DFT results

Mn substituting for W in WGe2 (space group I4/mmm) (1 in 9) was studied in DFT-PBEsol, where its density of states within about 0.4 eV of the Fermi level equals 0.305 states/eV per atom, its spin polarisation near the Fermi level equals 8.07 %, its net spin moment of the cell equals 0.901 μB and its largest spin moment on one atom equals 1.055 μB.
Ru substituting for Cr (site 2 of 4) in HfTaCr4N6 (space group P3m1) (8.33% Ru) was studied in DFT-PBE (remark: not the ground state), where its density of states within about 0.4 eV of the Fermi level equals 0.565 states/eV per atom, its spin polarisation near the Fermi level equals 25.71 %, its net spin moment of the cell equals 21.97 μB and its largest spin moment on one atom equals 1.814 μB.
Ni2LuSi2 (space group I4/mmm) (-1% biaxial strain in the (001) plane) was studied in DFT-r2SCAN, where its density of states within about 0.4 eV of the Fermi level equals 0.592 states/eV per atom.
Within DFT-r2SCAN, PdNiGe2 (space group Pmn21) is found to have a density of states within about 0.4 eV of the Fermi level of 0.288 states/eV per atom.
A neutral Te vacancy (V_Te) in BiCuOTe (space group P4/nmm) (supercell of 32 atoms) was studied in DFT-r2SCAN, where its density of states within about 0.4 eV of the Fermi level equals 0.082 states/eV per atom.
Within DFT-PBEsol, Heusler SnMnNi2 is found to have a density of states within about 0.4 eV of the Fermi level of 0.646 states/eV per atom, a spin polarisation near the Fermi level of -26.59 % and a largest spin moment on one atom of 3.437 μB.
SnSrP (space group P4/nmm) was studied in BLYP (remark: doubtful: the average over energy may be far from the value at the Fermi level itself, and can even change the other way), where its density of states within about 0.4 eV of the Fermi level equals 0.274 states/eV per atom.
A neutral C vacancy (V_C) (next to 6 Ta) in NbTa2C3 (space group P-3m1) (supercell of 24 atoms) was studied in DFT-PBEsol, where its density of states within about 0.4 eV of the Fermi level equals 0.366 states/eV per atom.
Sn3TiS4Te4 (space group C2/m) was studied in DFT (LDA), where its density of states within about 0.4 eV of the Fermi level equals 0.441 states/eV per atom.
Within revPBE, ordered Ta0.5Nb0.5C (space group P1) is found to have a density of states within about 0.4 eV of the Fermi level of 0.328 states/eV per atom.
CuBa2HgO4 (space group P4/mmm) was studied in DFT-PBEsol, where its density of states within about 0.4 eV of the Fermi level equals 0.091 states/eV per atom.
Substitutional Hf on the Ti site (Hf_Ti) (next to 2 C and 4 N) in Ti5C2N3 (space group I4/mmm) (20% Hf-doped) was studied in DFT-r2SCAN, where its density of states within about 0.4 eV of the Fermi level equals 0.306 states/eV per atom.
NiTi2 (space group Fm-3m) was studied in PW91, where its density of states within about 0.4 eV of the Fermi level equals 1.646 states/eV per atom.
Within DFT (LDA), Hf4CN3 (space group R-3m) is found to have a density of states within about 0.4 eV of the Fermi level of 0.244 states/eV per atom.
MgCrPBr (space group Pmm2) was studied in DFT-r2SCAN, where its density of states within about 0.4 eV of the Fermi level equals 0.357 states/eV per atom, its spin polarisation near the Fermi level equals 100 % and its largest spin moment on one atom equals 3.768 μB.
A neutral Hf vacancy (V_Hf) in ZrHfCN (space group P3m1) (supercell of 36 atoms) was studied in DFT (LDA), where its density of states within about 0.4 eV of the Fermi level equals 0.321 states/eV per atom.